First-principles data

Crystal  Case  Functional  Remark  e²qQ/h of ²⁷Al [MHz]
AlN  pair made of a substitutional Ga impurity at the Al site and a N vacancy, charge +2, spin 1/2, about Cs symmetry, nucleus: Al with 4 N at 1.87 to 1.91 Å, 3.02 Å from the atom with the most spin, mean of 2 alike  r²SCAN on HSE06 geometries  the sign means little, as η is near 1  2.58
corundum (Al₂O₃)  pair made of a substitutional Ge impurity at the Al site and a substitutional Ge impurity at the Al site, charge +1, spin 1/2, about C3 symmetry, nucleus: Al with 6 O at 1.83 to 2.00 Å, 3.4 Å from the atom with the most spin, mean of 3 alike  PBEsol on HSE06 geometries  this charge is never the stable one; the sign means little, as η is near 1  -2.88